Simulation summary

Mo₃Ta₄ in #139 was studied in DFT-PBEsol, where its bulk elastic modulus equals 239 GPa.

Within GFN1-xTB (tight binding), Ru7Cu in Fm-3m is found to have a bulk elastic modulus of 188 GPa.

Within DFT-PBEsol, B₅As₂P₃ in #160 is found to have a bulk elastic modulus of 157 GPa.

Mo₉V₂Ti in #71 was studied in PET-MAD-S 1.6 (machine-learned potential), where its bulk elastic modulus equals 180 GPa.

Within hybrid DFT (HSE06), CdScCsI₆ in #149 is found to have a bulk elastic modulus of 10 GPa.

HfSn3S6Se2 in C2/m was studied in DFT-PBEsol, where its bulk elastic modulus equals 39 GPa.

Within DFT-PBEsol, Ga₃LiSc₂ in #156 is found to have a bulk elastic modulus of 75 GPa.

Sc2ZrGa in Pmmm was studied in PET-OMat-S (machine-learned potential), where its bulk elastic modulus equals 67 GPa.